Calculations on an Er-for-Lu substitution (ErLu) in monoclinic fergusonite lutetium niobate (1 in every 4 substituted) with GGA-PBEsol yield a substitutional energy of 0.45 eV.
With optB86b-vdW, we obtain for a Si-for-Ga substitution (SiGa) (site 3 of 4) in monoclinic Ga₄Al₃N₅P₂ (Cm) (1 in every 8 substituted) (remark: doubtful: it includes the strain energy of another functional's geometry) a substitutional energy of 0.07 eV.
With GGA-PBEsol, we obtain for a Cd-for-In substitution (CdIn) in tetragonal barium indium gallium germanide (Ba₂InGa₃Ge₄) (P4̄m2) (1 in every 4 substituted) (remark: doubtful) a substitutional energy of -0.17 eV.
With GGA-PBEsol, we obtain for Pb substituting for Ir in Cr3Ir (Pm-3n) (1 in 8) a substitutional energy of 2.80 eV.
Calculations on a Sn-for-Ga substitution (SnGa) in orthorhombic Y-Ir-Ga compound Y₅Ir₂Ga (Fmmm) (1 in every 4 substituted) with PET-MAD-S 1.6 (machine-learned potential) yield a substitutional energy of -0.59 eV.
Calculations on a S-for-Ga substitution (SGa) in tetragonal digallium pentatelluride (I4/m) (1 in every 8 substituted) with SevenNet-0+D3(BJ) (machine-learned potential) yield a substitutional energy of 1.17 eV.
With HSE, we obtain for Cl substituting for P (site 3 of 4) in beta-ZnP2 (P21/c) (1 in 16) (remark: doubtful: it includes the strain energy of another functional's geometry) a substitutional energy of 0.75 eV.
With PET-MAD-S 1.6 (machine-learned potential), we obtain for a Cs-for-Sr substitution (CsSr) (3-fold site) in triclinic Sr₂ZnAsBi (P1̄) (1 in every 12 substituted) a substitutional energy of 2.22 eV.
Calculations on a Sb-for-Cu substitution (SbCu) in chalcopyrite copper gallium telluride (1 in every 8 substituted) with MACE-MPA-0+D3(BJ) (machine-learned potential) yield a substitutional energy of 2.28 eV.
Calculations on W substituting for Co in CsCl-type CoSi (Pm-3m) (1 in 16) with r2SCAN+rVV10 yield a substitutional energy of 1.27 eV.
With PET-MAD-S 1.6 (machine-learned potential), we obtain for a Pt-for-Ir substitution (PtIr) (4-fold site) in tetragonal magnesium titanium iridium boride (Mg₂TiIr₅B₂) (P4/mbm) (1 in every 20 substituted) a substitutional energy of 0.14 eV.
Calculations on a Si-for-Al substitution (SiAl) in tetragonal Sr-Ga-Al compound SrGa₃Al₄ (P4/mmm) (1 in every 16 substituted) with HSE (remark: doubtful) yield a substitutional energy of 0.69 eV.
With r2SCAN+SOC, we obtain for a Ga-for-Au substitution (GaAu) (site 1 of 3) in rhombohedral Ca-Au compound Ca₃Au₄ (R3̄) (1 in every 16 substituted) (remark: doubtful: it includes the strain energy of another functional's geometry) a substitutional energy of 0.93 eV.
Calculations on a Te-for-In substitution (TeIn) in thortveitite-type indium disilicate (1 in every 10 substituted) with r²SCAN (remark: doubtful: a missing or small moment may come from starting with too little spin, or none) yield a substitutional energy of 4.83 eV.
With r2SCAN+D3(BJ), we obtain for Cl substituting for S (site 1 of 3) in wurtzite-stannite Cu2ZnGeS4 (Pmn21) (1 in 16) (remark: doubtful: it includes the strain energy of another functional's geometry) a substitutional energy of 0.74 eV.
Calculations on a Pb-for-As substitution (PbAs) in a sheet of SnAsTe₃ (1 in every 7 substituted) with PET-OMat-S (machine-learned potential) yield a substitutional energy of -0.53 eV.
Calculations on a Pb-for-Mg substitution (PbMg) in tetragonal calcium magnesium phosphide (CaMgP) (I4/mmm) (1 in every 10 substituted) with GGA-PBEsol yield a substitutional energy of 1.23 eV.
With MS-PBEl, we obtain for a Se-for-S substitution (SeS) (site 6 of 8) in monoclinic cadmium zinc sulfide (CdZn₇S₈) (Pm) (1 in every 16 substituted) (remark: doubtful: it includes the strain energy of another functional's geometry) a substitutional energy of 0.25 eV.
With r²SCAN, we obtain for a Si-for-N substitution (SiN) in tetragonal SrNbNO₂ (P4mm) (1 in every 8 substituted) a substitutional energy of 5.71 eV.
Calculations on a Ge-for-O substitution (GeO) in α-silver gallium oxide (1 in every 14 substituted) with r²SCAN yield a substitutional energy of 7.05 eV.
Calculations on Pb substituting for Sc in a sheet of ScPS4 (1 in 6) with r²SCAN yield a substitutional energy of 5.07 eV.
With GGA-PBEsol, we obtain for a Ru-for-Ir substitution (RuIr) in orthorhombic calcium iridium platinum silicide (CaIrPtSi₂) (Cmme) (1 in every 6 substituted) a substitutional energy of 0.52 eV.
With AM05, we obtain for a La-for-Ba substitution (LaBa) in rhombohedral barium nickel oxide (Ba₃NiO₄) (R3̄c) (1 in every 12 substituted) (remark: doubtful: it includes the strain energy of another functional's geometry) a substitutional energy of -1.51 eV.
Calculations on a Ge-for-Tl substitution (GeTl) in cubic thallium platinum oxide (Tl₂Pt₂O₇) (Fd3̄m) (1 in every 8 substituted) with r²SCAN yield a substitutional energy of -0.28 eV.